Computed values

With r2SCAN+rVV10, we obtain for the band of the O-H stretch of hydrogen-bonded OH bonded to Si (2 modes per cell) at the reacting site before the step Hf-O-H* + HfCl4 → Hf-O-HfCl3* + HCl (earlier: HfCl4 binds at O-H and loses Cl as HCl, then H2O replaces the grafted group's Cl with OH, releasing HCl (three times)) on hydroxylated α-cristobalite SiO2(101) (single silanols, 4.9 OH/nm²) (1.6 nm² supercell) an average length of the stretching bonds of 0.983 angstrom, a Cartesian interatomic force constant along the bond of 39.5 eV/Å² and a dHB(H···O) of 1.77 angstrom.
With rev-vdW-DF2, we obtain for the band of the Ge-H stretch of GeH bonded to three Si (one mode per cell) at the reacting site after the step SiH4(g) → SiH3* + H* (at neighbouring atoms of two dimers in one row (bare Ge and bare Ge)) on clean, 2×1-reconstructed (001) face of silicon (2.4 nm² supercell) (remark: the product may have lower forms) an average length of the stretching bonds of 1.558 angstrom.